Simulation summary

Formula, Symmetry, Functional, Average electron effective mass [m0]
LiZnBeAlS4, Pc, "r²SCAN, without spin-orbit coupling, over all directions", 0.38